{"formula": "YPtGe", "sg": "Pnma", "case": "(100) surface, ending in 2 Y over Ge and, on the other side, ending in Ge over Pt", "xc": "r2SCAN", "mean surface energy γ [J m-2]": 1.60, "average of the principal surface stresses (mean of both faces, tension positive) [N/m]": 1.2}
{"formula": "Bi12O20Si", "sg": "I23", "case": "tin substituting for bismuth (Sn_Bi)", "xc": "r2SCAN with HSE06 band edges", "full width at half maximum of the emission band at 300 K for electron capture at charge 0 [eV]": 0.64}
{"formula": "alpha-CTa2", "case": "dilute barium substituting for tantalum (Ba_Ta)", "xc": "r2SCAN", "ΔH_sol at saturation [eV]": 6.96, "volume difference relative to the pure host [Å³ per solute atom]": 9.3}
{"formula": "Ca3Cu2P4Zn2", "sg": "P-3m1", "case": "(10-11) slab, top layer Ca (out of CaP), then Cu, P (out of CaP) and P", "xc": "r2SCAN", "surface energy γ [J m-2]": 1.1}